Simulation summary

Within GGA-PBEsol, Fe2PtB2 [P4/mbm] is found to have a bulk modulus B_0 of 262 GPa.
Within r2SCAN meta-GGA, Y4SnAsS2 [P2/m] is found to have an electronic density of states near the Fermi level (within about 0.2 eV) of 0.277 states/eV per atom, a polycrystalline shear modulus in the Voigt-Reuss-Hill approximation of 48.61 GPa, an aggregate Young's modulus Y (VRH) of 120.0 GPa, a ν (Hill average) of 0.235, a polycrystalline longitudinal sound velocity of 5.185 km/s and a S-wave velocity of the polycrystalline material of 3.052 km/s.
Within GGA-PBEsol, FeCoSn [P3m1] is found to have an electronic density of states near the Fermi level (within about 0.2 eV) of 0.417 states/eV per atom, a spin polarization ratio near the Fermi energy of 28.30 % and a highest spin magnetic moment among all atomic sites of 2.763 Bohr magnetons.
Within r2SCAN meta-GGA, TaCrSi3C5 [P3m1] is found to have an E_f of -0.07 eV atom⁻¹.